{"compound": "ZrHfN2", "space_group": "R-3m", "system": "neutral carbon in an interstitial position (C(i)), supercell size: 28 atoms", "method": "PBEsol", "density of states within about 0.4 eV of the Fermi level [states/eV per atom]": 0.279}
{"compound": "MoNb2TiN4", "space_group": "P-3m1", "system": "neutral niobium on the molybdenum site (Nb(Mo)), supercell size: 32 atoms", "method": "PBEsol", "density of states within about 0.4 eV of the Fermi level [states/eV per atom]": 0.390}